First-principles data

At the LAK on r²SCAN geometries level, ZnO (P63mc) with Al on 2.78% of the Zn sites (1.2×10²¹ cm⁻³) (periodic array of neutral dopants, at the undoped r2SCAN lattice, no spin-orbit coupling) (remark: not checked against measurements) shows a Fermi level position above the CBM (pristine host, same electron density, compensating jellium) of 1.185 eV.
According to PBE0-D3(BJ), the gas-phase reaction ZnMeEt → ZnMe + Et (remark: the same calculation in ωB97M-V missed its lab check) has a bond dissociation enthalpy, ΔH_298 of 267.2 kJ/mol and a reaction entropy at a temperature of 298 K and a pressure of 1 bar of 161 J/(mol K).
According to DFT-HSE06, Os incorporated on the Si sublattice (Os_{Si}) in quartz (SiO2) (space group P3221, trigonal) (charge +1, spin 1/2, about C2 symmetry, nucleus: Si with 4 O at 1.59 to 1.67 Å, 3.18 Å from the atom with the most spin, mean of 2 alike) (remark: the isotropic part lacks core polarization) has a smallest-magnitude principal value of the ²⁹Si hyperfine tensor of 0.03 MHz, a ²⁹Si A-tensor principal component of second-largest magnitude of 0.28 MHz and a largest-magnitude principal component of A(²⁹Si) of -1.68 MHz.
At the LAK ΔSCF on r²SCAN geometries level, a Zn atom (with a share of the trapped electrons; neighbours O at 1.93, 2.00 and 2.07 Å; nearest metal Ga at 2.33 Å; 2.52 Å from the defect) at interstitial H (charge -1; as a hydroxyl; nearest metals Ga at 2.5 Å, Zn at 2.5 Å, Ga at 2.6 Å, In at 3.0 Å and Zn at 3.4 Å) in amorphous In-Ga-Zn oxide (In:Ga:Zn = 1:3:2) (remark: not checked against measurements; a learned potential made the glass; metals trap two of the electrons, and in HSE06 such forms are almost never as stable as charge +1; without the cell's charged background, about 0.2 eV higher per unit of positive charge) shows a ΔBE(Zn 2p) relative to the Zn mean in the defect-free film of -0.47 eV.